Computed values

As2H4KNa (C2, #5)
functional: DD-r²SCANH with spin-orbit coupling
DD-r2SCANH minimum direct gap minus fundamental gap: 0.04 eV

Ac2BeO6Sn (R-3, #148)
functional: DD-r²SCANH with spin-orbit coupling
DD-r2SCANH minimum direct gap minus fundamental gap: 0.00 eV

Sn2TeI2 (R-3m)
functional: DD-r²SCANH with spin-orbit coupling
DD-r2SCANH minimum direct gap minus fundamental gap: 0.00 eV

Tl2SeO3 (Cm)
functional: DD-r²SCANH with spin-orbit coupling
DD-r2SCANH minimum direct gap minus fundamental gap: 0.00 eV

NaS2Sc (R-3m, #166)
functional: DD-r²SCANH
DD-r2SCANH minimum direct gap minus fundamental gap: 0.94 eV

Li2TaSbO6 (R3)
functional: DD-r²SCANH with spin-orbit coupling
DD-r2SCANH minimum direct gap minus fundamental gap: 0.41 eV

SrC4O4 (strontium squarate) (C2/c, #15)
functional: DD-r²SCANH with spin-orbit coupling
DD-r2SCANH minimum direct gap minus fundamental gap: 0.00 eV

Cu3NbO4 (Cmmm, #65)
functional: DD-r²SCANH with spin-orbit coupling
DD-r2SCANH minimum direct gap minus fundamental gap: 0.51 eV

LaBN2 (Cmc21)
functional: DD-r²SCANH with spin-orbit coupling
DD-r2SCANH minimum direct gap minus fundamental gap: 0.12 eV

CaI2 (calcium iodide) (P-3m1, #164)
functional: DD-r²SCANH with spin-orbit coupling
DD-r2SCANH minimum direct gap minus fundamental gap: 0.72 eV

Br2NbSe2 (C2/m, #12)
functional: DD-r²SCANH with spin-orbit coupling
DD-r2SCANH minimum direct gap minus fundamental gap: 0.04 eV

GaRhO3 (R3m)
functional: DD-r²SCANH with spin-orbit coupling
DD-r2SCANH minimum direct gap minus fundamental gap: 0.20 eV

I3KNa2O9 (P3c1, #158)
functional: DD-r²SCANH with spin-orbit coupling
DD-r2SCANH minimum direct gap minus fundamental gap: 0.00 eV

ordered Ba0.5Sr0.5O (R-3m, #166)
functional: DD-r²SCANH with spin-orbit coupling
DD-r2SCANH minimum direct gap minus fundamental gap: 0.00 eV

tetragonal zinc fluoride
functional: DD-r²SCANH with spin-orbit coupling
DD-r2SCANH minimum direct gap minus fundamental gap: 0.05 eV

AsIn3Se3 (R3m, #160)
functional: DD-r²SCANH with spin-orbit coupling
DD-r2SCANH minimum direct gap minus fundamental gap: 0.04 eV

K2NbO3(OH) (P1)
functional: DD-r²SCANH with spin-orbit coupling
DD-r2SCANH minimum direct gap minus fundamental gap: 0.49 eV

BrCaS2Sb (Pnma, #62)
functional: DD-r²SCANH with spin-orbit coupling
DD-r2SCANH minimum direct gap minus fundamental gap: 0.02 eV

AgGaGeSe4 (I-4)
functional: DD-r²SCANH with spin-orbit coupling
DD-r2SCANH minimum direct gap minus fundamental gap: 0.00 eV

CrHO5TlZn (Pnma, #62)
functional: DD-r²SCANH with spin-orbit coupling
DD-r2SCANH minimum direct gap minus fundamental gap: 0.01 eV

AgSCN (silver thiocyanate) (R3m, #160)
functional: DD-r²SCANH with spin-orbit coupling
DD-r2SCANH minimum direct gap minus fundamental gap: 0.41 eV

Sr2GaTaO6 (Fm-3m)
functional: DD-r²SCANH with spin-orbit coupling
DD-r2SCANH minimum direct gap minus fundamental gap: 0.00 eV

AcBr6Y (P-6, #174)
functional: DD-r²SCANH with spin-orbit coupling
DD-r2SCANH minimum direct gap minus fundamental gap: 0.00 eV

Cd(OH)Br (cadmium hydroxybromide) (P3m1, #156)
functional: DD-r²SCANH with spin-orbit coupling
DD-r2SCANH minimum direct gap minus fundamental gap: 0.08 eV

CsPb(CO3)F (P-6m2)
functional: DD-r²SCANH with spin-orbit coupling
DD-r2SCANH minimum direct gap minus fundamental gap: 0.00 eV

HfLi4N4Ti (P2/m, #10)
functional: DD-r²SCANH with spin-orbit coupling
DD-r2SCANH minimum direct gap minus fundamental gap: 0.16 eV

RbH2PO3 (P1)
functional: DD-r²SCANH with spin-orbit coupling
DD-r2SCANH minimum direct gap minus fundamental gap: 0.05 eV

AgInTe4Zn2 (I-42m, #121)
functional: DD-r²SCANH with spin-orbit coupling
DD-r2SCANH minimum direct gap minus fundamental gap: 0.00 eV

Be2N2Sr (I4/mcm, #140)
functional: DD-r²SCANH with spin-orbit coupling
DD-r2SCANH minimum direct gap minus fundamental gap: 0.12 eV

HgK4P2 (R-3m, #166)
functional: DD-r²SCANH with spin-orbit coupling
DD-r2SCANH minimum direct gap minus fundamental gap: 0.05 eV

Ba2NF (I41/amd)
functional: DD-r²SCANH with spin-orbit coupling
DD-r2SCANH minimum direct gap minus fundamental gap: 0.05 eV

RbLiBr2 (Cmcm)
functional: DD-r²SCANH with spin-orbit coupling
DD-r2SCANH minimum direct gap minus fundamental gap: 0.00 eV